First-principles data

- HgMg3S2Se2 in Pmm2, No. 25: DFT-r2SCAN (remark: doubtful) hole mass (harmonic mean over directions) 0.606 m_e
- LiPbAs in P42/mmc: DFT-PBEsol lowest optical phonon at the zone centre (negative if imaginary) -137.9 cm⁻¹
- ordered SnS1.6Se0.4 in P-3m1, No. 164: PBE0@PBE calculated smallest direct gap 2.599 eV
- Cd4Mg2S3Se3 in P3m1, No. 156, under an applied pressure of 2 GPa: DFT-PBEsol hole mass (harmonic mean over directions) 0.381 m_e